r2SCAN+rVV10 predicts that LiTaO2F2 (space group I-4m2) has a formation energy of -3.23 eV per atom.

r2SCAN gives LiOsMoO6 (space group P321) a volume of 10.2 Å³ per atom.

r2SCAN+rVV10 gives Li3Ni2Mn3O8 (space group C2/m) a density of 5.15 g/cm³, an energy above competing phases of 65 meV/atom and a cohesive energy of 4.91 eV/atom.

r2SCAN predicts that Ba3Tm2O6 (space group R3) (remark: 4f moments left out) has a net magnetic moment of 0.00 μB per atom.

HSE06 predicts that CsCrBr3 (space group Cmcm) has a calculated band gap of 2.32 eV.

r2SCAN+rVV10 predicts that Sn2C8(P2O7) (space group P1) has a volume of 14.5 Å³ per atom.

constrained RPA (on r2SCAN's bands without spin) gives Cs2MnP2O7 (space group Pmmn) (bands: r2scan) a repulsion U in the frontier d bands by constrained RPA of 6.4 eV, a Hund's coupling J in the frontier d bands by constrained RPA of 0.53 eV, a ratio U/W of the frontier d bands by constrained RPA of 2.06 and a ratio of the cost of moving an electron between two ions to its orbitals' spread by hopping of 10.39.

PBE predicts that Sc8Ni5Si7 (space group Amm2) has a formation energy of -0.84 eV per atom.

r2SCAN predicts that LiMn4GaAs4 (space group I-42m) has a volume of 20.8 Å³ per atom.

r2SCAN predicts that CrH2 (space group I4/mmm) has a formation energy of 0.00 eV per atom.

r2SCAN predicts that Mn2Ir (space group I4/mmm) has a formation energy of -0.39 eV per atom.

r2SCAN+U gives La3Br7 (space group Im-3m) a formation energy of -2.12 eV per atom.

r2SCAN predicts that Pt5Se8 (space group C2/m) has a formation energy of -0.32 eV per atom.

r2SCAN gives ZrCr2B6 (space group P6/mmm) a volume of 8.7 Å³ per atom.

r2SCAN+D4 predicts that Ag2BiTeI3 (space group Pm) has a volume of 37.0 Å³ per atom.

HSE06 predicts that HgBO2 (space group P-1) has a calculated least direct gap of 3.54 eV.

r2SCAN+rVV10 predicts that CsPSO6 (space group P21/m) has a shear modulus of 26 GPa and a Young's modulus of 65 GPa.

r2SCAN gives Nb2Be2Zn (space group P4/mbm) a formation energy of -0.16 eV per atom.

HSE06 predicts that La3Sb2Te4 (space group Pmmn) has a calculated band gap of 0.00 eV.

r2SCAN predicts that Cs6KO2I (space group Fm-3m) has a density of 3.72 g/cm³, an energy above competing phases of 183 meV/atom and a cohesive energy of 2.08 eV/atom.

r2SCAN gives LaLuS3 (space group Cmcm) a calculated least direct gap of 1.54 eV.

r2SCAN predicts that CaPdPb (space group P-62m) has a density of 8.39 g/cm³, an energy above competing phases of 7 meV/atom, a cohesive energy of 3.69 eV/atom and a states at Fermi level of 0.44 per eV per atom.

r2SCAN+rVV10 predicts that PrMg2Au4 (space group I4/mmm) (remark: 4f levels left out) has a calculated band gap of 0.00 eV.

r2SCAN0 gives LiBF4 (space group Cmcm) a net magnetic moment of 0.00 μB per atom.